Computed values

SiO2 on Si0.75Ge0.25(001) strained to Si, Si atom (bonded to 3 Si at 2.32 to 2.36 Å and 1 Ge at 2.39 Å; 3.9 Å from the defect's centre; 6.3 Å into the Si0.75Ge0.25 from the interface) at a Ge vacancy (charge -1; spin moment 1 μB; 6.3 Å into the Si0.75Ge0.25 from the interface) in a stack / PBEsol ΔSCF on HSE06 geometries (remark: atoms' shifts narrowly missed their lab check; one small model of the interface; the alloy is an ordered stand-in; the frozen core made Si's shifts 12% too large in test molecules) / initial-state Si 2p CLS vs. the mean line of the defect-free Si₀.₇₅Ge₀.₂₅ interior -0.51 eV / total Si 2p BE shift minus its initial-state part (ref. mean line inside defect-free Si₀.₇₅Ge₀.₂₅) -0.02 eV
(001)-oriented monoclinic HfO₂ on amorphous SiO₂, Si atom (bonded to 3 O at 1.69 to 1.75 Å and 1 Hf at 2.69 Å; 1.4 Å from the defect's centre; 0.6 Å into the amorphous SiO2 from the interface) at an O vacancy (charge -1; spin moment 1 μB; 0.6 Å into the amorphous SiO2 from the interface) in a stack / PBEsol ΔSCF on HSE06 geometries (remark: atoms' shifts narrowly missed their lab check; one small model of the interface; the frozen core made Si's shifts 12% too large in test molecules) / initial-state component of the Si 2p CLS vs. the same atom in the defect-free cell -0.91 eV / final-state term of ΔEB(Si 2p) relative to the same atom in the defect-free model -0.62 eV